orthorhombic HfFeCo (Imma) was studied in r2SCAN, where its spin polarization of the current (negative for minority spin) equals 24 %, its minimum plasma frequency over all directions equals 3.51 eV, its maximum plasma frequency over all directions equals 3.79 eV, its ρ0λ equals 13.7 10⁻¹⁶ Ω m², its best-axis ρλ product equals 13.0 10⁻¹⁶ Ω m² and its worst-axis ρλ product equals 14.6 10⁻¹⁶ Ω m².
orthorhombic FeAl (Imma) was studied in r2SCAN, where its spin polarization of the current (negative for minority spin) equals 0.00 %, its minimum plasma frequency over all directions equals 2.60 eV, its maximum plasma frequency over all directions equals 2.67 eV, its ρ0λ equals 21.6 10⁻¹⁶ Ω m², its best-axis ρλ product equals 21.3 10⁻¹⁶ Ω m² and its worst-axis ρλ product equals 22.1 10⁻¹⁶ Ω m².
Ac2Al9 (Cmcm) was studied in r2SCAN, where its spin polarization of the current (negative for minority spin) equals 0.00 %, its minimum plasma frequency over all directions equals 2.24 eV, its maximum plasma frequency over all directions equals 4.71 eV, its ρ0λ equals 20.7 10⁻¹⁶ Ω m², its best-axis ρλ product equals 14.9 10⁻¹⁶ Ω m² and its worst-axis ρλ product equals 48.9 10⁻¹⁶ Ω m².
Within r2SCAN, cubic Ta3WCo8BeGa3 (Pm-3m) is found to have a spin polarization of the current (negative for minority spin) of 100 %, a minimum plasma frequency over all directions of 3.03 eV, a maximum plasma frequency over all directions of 3.03 eV, a ρ0λ of 26.5 10⁻¹⁶ Ω m², a best-axis ρλ product of 26.5 10⁻¹⁶ Ω m² and a worst-axis ρλ product of 26.5 10⁻¹⁶ Ω m².
monoclinic Sc2Rh3Al9 (C2/c) was studied in r2SCAN, where its spin polarization of the current (negative for minority spin) equals 0.00 %, its minimum plasma frequency over all directions equals 2.28 eV, its maximum plasma frequency over all directions equals 3.72 eV, its ρ0λ equals 21.8 10⁻¹⁶ Ω m², its best-axis ρλ product equals 17.4 10⁻¹⁶ Ω m² and its worst-axis ρλ product equals 36.5 10⁻¹⁶ Ω m².
θ-CuAl2 (I4/mcm) was studied in r2SCAN, where its spin polarization of the current (negative for minority spin) equals 0.00 %, its minimum plasma frequency over all directions equals 8.54 eV, its maximum plasma frequency over all directions equals 9.09 eV, its ρ0λ equals 7.9 10⁻¹⁶ Ω m², its best-axis ρλ product equals 6.9 10⁻¹⁶ Ω m² and its worst-axis ρλ product equals 8.4 10⁻¹⁶ Ω m².
tetragonal Hf2Ni (I4/mcm) was studied in r2SCAN, where its spin polarization of the current (negative for minority spin) equals 0.00 %, its minimum plasma frequency over all directions equals 1.87 eV, its maximum plasma frequency over all directions equals 2.29 eV, its ρ0λ equals 29.4 10⁻¹⁶ Ω m², its best-axis ρλ product equals 24.0 10⁻¹⁶ Ω m² and its worst-axis ρλ product equals 33.2 10⁻¹⁶ Ω m².
Within r2SCAN, orthorhombic ThNi (Cmcm) is found to have a spin polarization of the current (negative for minority spin) of -9 %, a minimum plasma frequency over all directions of 3.89 eV, a maximum plasma frequency over all directions of 4.63 eV, a ρ0λ of 14.4 10⁻¹⁶ Ω m², a best-axis ρλ product of 11.9 10⁻¹⁶ Ω m² and a worst-axis ρλ product of 17.0 10⁻¹⁶ Ω m².